DFT results

ZrNb2Mo3 (P4/mmm) / GGA-PBEsol / C$_{33}$ 302.1 GPa / C$_{44}$ 36.31 GPa / orientationally averaged unscreened plasma frequency 7.394 eV / basal-plane Drude plasma energy ħω_p 7.768 eV / free-carrier plasma energy in the c direction 6.584 eV / orientationally averaged ρλ figure of merit 6.187 10⁻¹⁶ Ω m²
hexagonal Hf$_{4}$GaPC$_{2}$ (P$\bar{6}$m2, no. 187) / PET-MAD-S 1.6 (machine-learned potential) / G$_{VRH}$ 118.2 GPa / E$_{VRH}$ 283.3 GPa / C$_{11}$ 294.7 GPa / C$_{12}$ 80.59 GPa / C$_{13}$ 83.82 GPa / C$_{33}$ 321.8 GPa
orthorhombic Y$_{2}$Au$_{2}$Sn (Immm, no. 71), same cell size and shape as Y$_{2}$Pt$_{2}$Sn / GGA-PBEsol / mean density of states in a window of roughly ±0.2 eV centred on E$_{F}$ 0.693 states/eV per atom / orientationally averaged unscreened plasma frequency 4.114 eV / orientationally averaged ρλ figure of merit 14.82 10⁻¹⁶ Ω m²
monoclinic PbZn$_{3}$SSe$_{3}$ (Cm, no. 8) / GLLB-SC / directionally averaged hole effective mass (harmonic mean) 0.733 m_0